{"compound": "α-cristobalite SiO2(101) surface with 4.9 single silanols/nm²", "system": "etch step (*O)2SiF2 + CHF3(g) → (*O)SiF3 + *OCHF2 (CHF3 breaking the Si-O back bond; once the site has reacted with 1 HF), periodic slab with a lateral area of 1.63 nm²", "method": "r2SCAN+rVV10", "remark": "charges from the smooth valence density", "partial charge (Bader) on the reacting silicon at the transition state [e]": 3.29, "partial charge (Bader) on the reacting oxygen at the transition state [e]": -1.54, "partial charge (Bader) on the reacting carbon at the transition state [e]": 1.65, "partial charge (Bader) on the reacting fluorine at the transition state [e]": -0.83}
{"compound": "hydrogen-terminated 4H-SiC(0001) surface with one H bonded to each topmost Si", "system": "reaction Mo(CO)6 → Mo(CO)5* + CO, lateral cell area: 0.98 nm²", "method": "r2SCAN+rVV10", "remark": "on the hexagonally stacked one of this polytype's two terraces; the saddle may be that of another motion", "Bader net atomic charge of the reacting Si at the saddle point [e]": 2.87, "Bader net atomic charge of the reacting H at the saddle point [e]": -0.70, "Bader net atomic charge of the reacting Mo at the saddle point [e]": 1.37, "Bader net atomic charge of the reacting C at the saddle point [e]": 1.17}
{"compound": "β-Si3N4(0001) slab capped with 6.0 NH2/nm² and 6.0 NH/nm²", "system": "etch step (*N)2(*NH)SiH + HF(g) → (*N)2SiHF···*NH2 (HF adding across the Si-N back bond (to *NH)), periodic slab with a lateral area of 1.50 nm²", "method": "r2SCAN+rVV10", "remark": "charges from the smooth valence density", "partial charge (Bader) on the reacting silicon at the transition state [e]": 2.97, "partial charge (Bader) on the reacting nitrogen at the transition state [e]": -1.81, "partial charge (Bader) on the reacting fluorine at the transition state [e]": -0.84, "partial charge (Bader) on the reacting hydrogen at the transition state [e]": 0.56}
{"compound": "clean W(110) surface", "system": "reaction SiMe2Cl2 → SiC2H6* + Cl* + Cl* (SiMe2Cl2 = dichlorodimethylsilane), lateral cell area: 1.13 nm²", "method": "r2SCAN+rVV10", "Bader net atomic charge of the reacting Si at the saddle point [e]": 2.75}
{"compound": "AlN(0001) with 0.75 ML NH2 + 0.25 ML NH3 on the surface Al atoms", "system": "reaction N-H* + Si(nPr)(OMe)3 → N-Si(nPr)(OMe)2* + MeOH (Si(nPr)(OMe)3 = trimethoxy(propyl)silane), lateral cell area: 1.00 nm²", "method": "r2SCAN+rVV10", "remark": "the polar slab has an unscreened field", "Bader net atomic charge of the reacting Si at the saddle point [e]": 3.17, "Bader net atomic charge of the reacting O at the saddle point [e]": -1.24}
{"compound": "hydroxylated monoclinic HfO2(-111) with 2.3 terminal and 2.3 bridging OH/nm²", "system": "reaction O-H* + Si(OEt)4 → O-Si(OEt)3* + EtOH (first ligand exchange), 1.31 nm² slab cell", "method": "r2SCAN+rVV10", "Bader net atomic charge on the reacting Si atom, transition state [e]": 3.33}